{"formula": "CrSe2", "sg": "P-3m1", "xc": "DFT (LDA)", "DOS within ~0.2 eV of EF [states/eV per atom]": 0.627, "mean Fermi velocity ⟨vF⟩ [10⁵ m/s]": 3.521, "spin polarization near EF [%]": 68.36, "maximum spin magnetic moment on a single atom [μB]": 2.675}
{"formula": "Ga2AlP2Sb", "sg": "P3m1", "xc": "MACE-MPA-0 (machine-learned potential)", "cell volume per atom [Å3/atom]": 23.4}